Ca + Ca system (two neutral atoms in free space), lowest electronic state identified | scalar-relativistic r2SCAN | energy of the next electron configuration found above the lowest (2 Å apart) 0.75 eV | energy of the next electron configuration found above the lowest (2.2 Å apart) 0.58 eV | energy of the next electron configuration found above the lowest (2.4 Å apart) 0.48 eV | energy of the next electron configuration found above the lowest (2.6 Å apart) 0.17 eV | energy of the next electron configuration found above the lowest (2.8 Å apart) 0.14 eV | energy of the next electron configuration found above the lowest (3 Å apart) 0.41 eV
hydroxylated hexagonal La2O3(0001) (10.0 OH nm⁻²), reaction O-Hf(NEtMe)3* + H2O → O-Hf(NEtMe)2(OH)* + HNEtMe (co-reactant's ligand exchange; following O-H* + Hf(NEtMe)4 → O-Hf(NEtMe)3* + HNEtMe; the grafted Hf is bonded to one O and one OH of the surface), A = 1.20 nm² per surface cell | HSE06-D3(BJ)//r2SCAN+rVV10 (remark: not checked against measurements) | adsorption energy before reaction (negative if bound) -0.84 eV | reaction energy (from the separated reactants to the separated products) -0.43 eV | reaction energy (from the separated reactants to the adsorbed products, before desorption) -1.05 eV | desorption energy of the gaseous product 0.61 eV
hydroxylated ZnO (wurtzite) (0001), 5.6 bridging OH/nm^2, reaction O-H* + SnBr4 → O-SnBr3* + HBr (first ligand exchange), A = 1.08 nm² per surface cell | ωB97M-V//r2SCAN+rVV10 (remark: not checked against measurements; the polar slab has an unscreened field) | adsorption energy before reaction (negative if bound) -2.94 eV | reaction energy (from the separated reactants to the separated products) -0.20 eV | reaction energy (from the separated reactants to the separated products, at the best site found) -1.24 eV | reaction energy (from the separated reactants to the adsorbed products, before desorption) -0.63 eV | desorption energy of the gaseous product 0.44 eV
low-density amorphous structure of InGaZnO4 at 5.24 grams per cubic centimetre, Ga atom (bonded to 4 O at 1.80 to 1.89 Å), quenched structure 5, no defects | LAK on r2SCAN geometries (remark: such values missed their lab check; a learned potential made the glass) | quadrupole coupling C_Q of ⁷¹Ga -14.7 MHz
amorphous phase of Hf2Si2O5N2, reaction Hf-O + H2O → Hf-OH + H-O of one molecule with one Hf-O bond, at one 1.89 Å bond picked as typical, with the attacked Hf bonded to 3 O and 2 N, and the leaving O to 1 Si and 1 Hf at an angle of 157° to the bond | PBE0-D3(BJ) on r2SCAN+rVV10 geometries (remark: a learned potential made the glass; the attacked bond doesn't fully break) | computed gap of the cell at Γ (at the transition state) 5.05 eV | computed gap of the cell at Γ (in the product) 5.02 eV
hydroxylated β-Ga2O3(010), with 5.8 terminal OH and 5.8 bridging OH per nm², reaction O-H* + GaEt3 → O-GaEt2* + C2H6 (first ligand exchange), 1.37 nm² cell | rev-vdW-DF2//r2SCAN+rVV10 (remark: r2SCAN+rVV10 missed its lab check on barriers; a lower path may exist) | activation barrier (from the adsorbed state) 0.72 eV | transition-state energy (relative to the separated reactants) -0.33 eV | reverse barrier (from the adsorbed products) 1.38 eV | overall barrier (largest rise from any state to a later one, desorption included) 0.72 eV
beta-Si3N4 (space group P63/m), interstitial Si, charge -1, Cs symmetry, atom: the defect's Si, with 1 N and 2 Si as neighbours | r2SCAN | on-site force constant (stiffest axis, with all other atoms held) 16.1 eV/Å² | on-site force constant (middle axis, with all other atoms held) 10.2 eV/Å² | on-site force constant (softest axis, with all other atoms held) 2.98 eV/Å²
amorphous oxide with a metal composition of In:Ga:Zn = 2:1:3, In atom (neighbours O at 2.02, 2.14, 2.15, 2.20 and 2.20 Å; nearest metal Zn at 2.85 Å; 2.49 Å from the defect) at an O vacancy (charge +1; the missing O was bonded to 1 In, 1 Ga and 2 Zn; nearest metals Ga at 1.8 Å, Zn at 2.2 Å, Zn at 2.3 Å, In at 2.5 Å and Zn at 3.5 Å) | LAK on r2SCAN geometries (remark: not checked against measurements; a learned potential made the glass; the isotropic part lacks core polarization; this form is never the stable one in HSE06) | isotropic ¹¹⁵In hyperfine coupling 32.2 MHz | principal ¹¹⁵In hyperfine value (smallest in size) 27.8 MHz | principal ¹¹⁵In hyperfine value (middle in size) 28.0 MHz | principal ¹¹⁵In hyperfine value (largest in size) 40.8 MHz
Zr–N bond cleavage in Zr(OH)3-NHZr(OH)3 (a cluster model of an oxidized zirconium nitride surface) by OH⁻ in aqueous solution, hydrolysis in 1 M etchant with 3 extra explicit solvent waters | LC-ωPBE-D3(BJ)/SMD//B3LYP-D4 (remark: this method missed its lab check; the change with temperature is unreliable; rough, as its top isn't a saddle; the metal has fewer neighbors than in many solids, so may react far more easily than its film; the metal may hold too few waters; ωB97M-V's barriers on metals are below measured ones; forms with a further bridge, which can be much lower, were left out) | log10 of the Eyring rate per bond in s⁻¹ (80 °C, 1 mol/L of etchant) 6.2
the gas-phase dissociative ionization e⁻ + iPr → CMe2 + H⁺ + 2 e⁻, parent molecule: isopropyl radical | B2GP-PLYP-D3(BJ)//ωB97X-D3(BJ) (remark: not checked against measurements; a ground state's spin is unsure) | thermochemical threshold energy at 0 K 18.00 eV
gas-phase ion-pair formation e⁻ + SnH3(iPr) → SnH3⁻ + iPr⁺ + e⁻ | CCSD(T)//ωB97X-D3(BJ) (remark: not checked against measurements) | thermochemical threshold energy at 0 K 8.17 eV
tetragonal (P42/nmc) ZrO2 co-doped with 3.12 at.% Zn and 3.12 at.% Mo (cation basis), cell and ions relaxed to zero stress, single Zr30ZnMoO64 SQS cell | r2SCAN+rVV10 (remark: this method missed its lab check) | mean static permittivity (at fixed strain) 44.9 | lowest principal static permittivity (at fixed strain) 19.4 | middle principal static permittivity (at fixed strain) 55.7 | highest principal static permittivity (at fixed strain) 59.7